First-principles data

Task: estimate the PBE0 result for a nearest-neighbor Fe_Ga–Ca_Ga pair in beta-Ga2O3 (C2/m, No. 12).
Answer: pair binding energy ((Ca_Ga-Fe_Ga)^1+ from Ca_Ga^0 + Fe_Ga^1+, energy released on pairing) 0.56 eV, pair binding energy ((Ca_Ga-Fe_Ga)^0 from Ca_Ga^0 + Fe_Ga^0, energy released on pairing) 0.58 eV and pair binding energy ((Ca_Ga-Fe_Ga)^1- from Ca_Ga^1- + Fe_Ga^0, energy released on pairing) 0.07 eV

Q: What does DFT-HSE06 give for a nearest-neighbor K_i–C_O pair in alpha-quartz O2Si (P3221, No. 154) (remark: the host may rearrange around K_i(-1))?
A: The pair binding energy (n-type limit, EF = Ec, energy released on pairing) is 1.01 eV.

Q: What does DFT-r2SCAN give for a nearest-neighbor Si_Ga–O_N pair in wurtzite GaN?
A: The pair binding energy ((O_N-Si_Ga)^2+ from O_N^1+ + Si_Ga^1+, energy released on pairing) is -0.75 eV.

Task: estimate the DFT-HSE06 result for a nearest-neighbor C_Si–B_Si pair in 4H-CSi.
Answer: pair binding energy (p-type limit, EF = Ev, energy released on pairing) 0.84 eV, pair binding energy (EF = Ev + Eg/2, energy released on pairing) -0.05 eV, pair binding energy (n-type limit, EF = Ec, energy released on pairing) -0.05 eV and pair binding energy (neutral pair from neutral constituents, energy released on pairing) 0.49 eV

Q: What does DFT-HSE06 give for a nearest-neighbor Zr_Al–C_Al pair in corundum (Al2O3) (remark: C_Al–Zr_Al(0) has rearranged away from the named sites)?
A: The pair binding energy (neutral pair from neutral constituents, energy released on pairing) is 3.14 eV.

Task: estimate the PBE0 result for a nearest-neighbor Ga_Zr–Al_Zr pair in monoclinic O2Zr (remark: the host may rearrange around Al_Zr–Ga_Zr(+2); the host may rearrange around Al_Zr(+1); the host may rearrange around Ga_Zr(+1)).
Answer: pair binding energy ((Al_Zr-Ga_Zr)^2+ from Al_Zr^1+ + Ga_Zr^1+, energy released on pairing) 1.64 eV

Q: What does DFT-HSE06 give for a nearest-neighbor P_Si–P_Si pair in tetragonal O4SiZr (I41/amd, No. 141)?
A: The pair binding energy (p-type limit, EF = Ev, energy released on pairing) is -0.24 eV, the pair binding energy (EF = Ev + Eg/2, energy released on pairing) is -0.24 eV and the pair binding energy (neutral pair from neutral constituents, energy released on pairing) is 0.95 eV.

Task: estimate the DFT-r2SCAN result for a nearest-neighbor F_O–Ba_Hf pair in m-HfO2 (remark: the host may rearrange around Ba_Hf–F_O(+2); a lower state of Ba_Hf–F_O(+2) may be missing; the host may rearrange around Ba_Hf(+1); a lower state of Ba_Hf(+1) may be missing).
Answer: pair binding energy ((Ba_Hf-F_O)^2+ from Ba_Hf^1+ + F_O^1+, energy released on pairing) 0.39 eV

Task: estimate the DFT-HSE06 result for F on O's site next to Si on Ge's site in α-quartz GeO2 (P3121).
Answer: pair binding energy (Fermi level at the host's own trapped hole's level, energy released on pairing) 0.08 eV, pair binding energy (EF = Ev + Eg/2, energy released on pairing) 0.08 eV and pair binding energy (neutral pair from neutral constituents, energy released on pairing) 0.14 eV

Q: What does PBE0 give for a nearest-neighbor Sr_Hf–Sr_Hf pair in monoclinic ordered Hf0.5Zr0.5O2 (Pc, No. 7) (an ordered alloy) (remark: the host may rearrange around Sr_Hf–Sr_Hf(0))?
A: The pair binding energy ((Sr_Hf-Sr_Hf)^0 from Sr_Hf^0 + Sr_Hf^0, energy released on pairing) is 0.72 eV.

Q: What does DFT-HSE06 give for a nearest-neighbor F_i–W_In pair in monoclinic GaInO4Zn (P2/m, No. 10) (an ordered alloy) (remark: W_In(+3) may not be converged; F_i can rearrange into a lower defect)?
A: The pair binding energy ((W_In-F_i)^2+ from W_In^3+ + F_i^1-, energy released on pairing) is 1.46 eV.

Q: What does DFT-HSE06 give for Sn on Si's site next to interstitial Na in diamond cubic Si (Fd-3m)?
A: The pair binding energy (p-type limit, EF = Ev, energy released on pairing) is 0.11 eV, the pair binding energy (EF = Ev + Eg/2, energy released on pairing) is 0.11 eV, the pair binding energy (n-type limit, EF = Ec, energy released on pairing) is 0.11 eV and the pair binding energy (neutral pair from neutral constituents, energy released on pairing) is 0.11 eV.

Task: estimate the DFT-HSE06 result for Zn on Al's site next to a vacancy of Al in wurtzite AlN (P63mc) (remark: Zn_Al–v_Al can rearrange into a lower defect; v_Al can rearrange into a lower defect).
Answer: pair binding energy (EF = Ev + Eg/2, energy released on pairing) -0.64 eV and pair binding energy (neutral pair from neutral constituents, energy released on pairing) 0.67 eV

Task: estimate the DFT-r2SCAN result for Be on Ga's site next to a vacancy of As in zinc-blende GaAs (F-43m) (remark: the host may rearrange around Be_Ga–v_As(-2); v_As can rearrange into a lower defect).
Answer: pair binding energy ((Be_Ga-V_As)^2- from Be_Ga^1- + V_As^1-, energy released on pairing) -0.07 eV

Q: What does DFT-r2SCAN give for a nearest-neighbor C_O–Al_In pair in bixbyite In2O3?
A: The pair binding energy ((Al_In-C_O)^2+ from Al_In^0 + C_O^2+, energy released on pairing) is 0.80 eV.

Q: What does DFT-HSE06 give for As on C's site next to N on C's site in C (Fd-3m)?
A: The pair binding energy (p-type limit, EF = Ev, energy released on pairing) is -0.63 eV, the pair binding energy (EF = Ev + Eg/2, energy released on pairing) is -0.29 eV, the pair binding energy (n-type limit, EF = Ec, energy released on pairing) is 1.94 eV and the pair binding energy (neutral pair from neutral constituents, energy released on pairing) is 2.65 eV.